Computed values

crystal  space group  system  method  remark  density of states within about 0.2 eV of the Fermi level [states/eV per atom]
Ag8In3  C2/m  (100) facet, film 9.0 angstroms in thickness  HSE06  doubtful  0.364